formula & system & functional & remark & result \\
\hline
hydroxylated monoclinic HfO2(-111), with 2.3 terminal OH and 2.3 bridging OH per nm² & F atom (bonded to N; one of 3 alike) of intact adsorbed NF3, coverage 0.76 per nm² & HSE06 ΔSCF on r2SCAN+rVV10 geometries & its lab check passed, but had no case like this; at best metastable, as a reacted form is lower; less sure, as electrons probably drifted into a level that the hole pulls down & F 1s core-electron binding energy (CEBE) from the adsorbate-free substrate's vacuum level on a scale anchored to one measured line 693.79 eV \\
bare α-Al2O3(0001) & F atom (in F5Mo; bonded to Mo; one of 2 alike) of the adsorbed product of the step MoF6 → MoF5* + F*, coverage 0.73 per nm² & r2SCAN ΔSCF on r2SCAN+rVV10 geometries & its lab check passed, but had no case like this; the product may have lower forms; less sure, as electrons probably drifted into a level that the hole pulls down & F 1s core-electron binding energy (CEBE) from the adsorbate-free substrate's vacuum level on a scale anchored to one measured line 689.64 eV \\
(101)-oriented α-cristobalite SiO$_2$ with surface concentrations of 2.4 × 10¹⁴ OSi(CH3)3/cm² and 2.4 × 10¹⁴ OH/cm² & F atom (bonded to Si of the surface) of reacted XeF2 (split into Xe (with no bond to the surface), F (on Si) and CH3F (with CH3 from the slab, with no bond to the surface)), 0.61 nm⁻² coverage & PBEsol ΔSCF on r2SCAN+rVV10 geometries & its lab check passed, but had no case like this; one of several forms of this termination; other products may be lower & F 1s core-electron binding energy (CEBE) from the adsorbate-free substrate's vacuum level on a scale anchored to one measured line 691.16 eV \\
Ru(0001), with a full layer of H in fcc hollows & F atom (in HF, which has no bond to the surface; bonded to H; donating an H bond to F) of reacted F2 (split into HF (with H from the slab, with no bond to the surface) and F (on Ru)), coverage 0.99 per nm² & RPBE ΔSCF on r2SCAN+rVV10 geometries & its lab check passed, but had no case like this; other products may be lower & binding energy of the F 1s photoemission line (zero at the Fermi level, calibrated using one measured line) 685.41 eV \\
Si(100)-(2×1) with every dimer capped by one OH and one H, the OH groups aligned on one side of the row & F atom (in CHF2; bonded to C; one of 2 alike) of reacted CF2 (turned into CHF2 (with H from the slab, on O)), 0.85 nm⁻² coverage & r2SCAN ΔSCF on r2SCAN+rVV10 geometries & other products may be lower & F 1s core-electron binding energy (CEBE) from the adsorbate-free substrate's vacuum level on a scale anchored to one measured line 691.40 eV \\